Computed values

Calculations on a boron-for-carbon substitution (site 4 of 4) in ordered TiTa$_{0.75}$Nb$_{0.25}$C$_2$ [P$\bar{1}$] (substituted fraction x = 1/16) with r²SCAN yield a lattice constant a of 3.122 Å, a lattice constant b of 5.408 Å, a lattice constant c of 10.32 Å, a mean distance from the doped site to its 6 nearest neighbours of 2.226 Å and a change in volume per atom of 0.584 %. Calculations on a (100)-oriented slab of YScGa (thickness ≈ 8 Å, indices referred to the ordered cell) with PBEsol yield a lattice constant a of 4.460 Å, a lattice constant b of 8.163 Å, a mean distance to the nearest neighbour of 2.795 Å and a height between the outermost atoms of 6.417 Å. Calculations on FeNi6Al [P4/mmm] with PBEsol yield a lattice constant a of 3.507 Å, a lattice constant c of 6.984 Å, a density of 8.409 g/cm³, a mean distance to the nearest neighbour of 2.458 Å and a mean distance from Al to its 12 nearest neighbours of 2.492 Å. Calculations on a selenium-for-phosphorus substitution (5-fold site) in La$_2$Ir$_2$Pt$_2$P$_3$ [I$\bar{4}$m2] (substituted fraction x = 1/12) with r²SCAN yield a lattice constant a of 4.120 Å, a lattice constant c of 19.60 Å, a mean distance from the doped site to its 5 nearest neighbours of 2.655 Å and a change in volume per atom of 0.917 %. Calculations on TaNb4Ge3 [I4/mcm] with r²SCAN yield a lattice constant a of 10.16 Å, a lattice constant c of 5.160 Å, a density of 9.601 g/cm³, a mean distance to the nearest neighbour of 2.669 Å and a shortest distance between two atoms of 2.580 Å. Calculations on CsTlF$_2$ [C2/m] with HSE06 yield a lattice constant a of 13.43 Å, a lattice constant b of 5.621 Å, a lattice constant c of 6.276 Å, a density of 5.906 g/cm³, a mean distance to the nearest neighbour of 2.538 Å and a β of the conventional cell of 117.0 °. Calculations on Ru$_5$CuAl$_6$ [C2/m] with r²SCAN yield a lattice constant a of 7.342 Å, a lattice constant b of 12.54 Å and a lattice constant c of 4.192 Å. With r²SCAN, we obtain for a lead-for-titanium substitution in Ti$_2$GaN [P6$_3$/mmc] (25% Pb doping) a lattice constant a of 3.120 Å, a lattice constant c of 14.81 Å, a mean distance from the doped site to its 3 nearest neighbours of 3.072 Å and a change in volume per atom of 21.09 %. Calculations on Al3BP2As2 [R3m] with r²SCAN yield a lattice constant a of 3.793 Å and a lattice constant c of 37.57 Å. Calculations on La$_2$YAg [C2/m] with r²SCAN yield a lattice constant a of 7.528 Å, a lattice constant b of 7.528 Å and a lattice constant c of 9.473 Å. With r²SCAN, we obtain for Nb substituting for Te in Ag2TeSe4 [Pbam] (1 in 4) a lattice constant a of 6.117 Å, a lattice constant b of 14.37 Å, a lattice constant c of 3.903 Å, a mean distance from the doped site to its 6 nearest neighbours of 2.594 Å and a change in volume per atom of -2.434 %. With r²SCAN, we obtain for a zirconium-for-tungsten substitution in orthorhombic WB (substituted fraction x = 1/14) a lattice constant a of 3.186 Å, a lattice constant b of 8.508 Å, a lattice constant c of 3.099 Å, a mean distance from the doped site to its 7 nearest neighbours of 2.413 Å and a change in volume per atom of 1.535 %.